Simulation summary

Li2TlSb (space group Fm-3m) was studied in r2SCAN, where its theoretical band gap Eg equals 0.5 eV.
Within PBEsol, MgTaAu₂ intermetallic (space group P4/mmm) (at the lattice parameters of MgTaIr₂) is found to have an ab-plane electron-phonon resistivity at room temperature of 11.21 μΩ-cm, a c-axis electron-phonon resistivity at room temperature of 18.74 μΩ-cm, an e-ph coupling constant of 0.496 and an electron MFP at room temperature of 7.351 nm.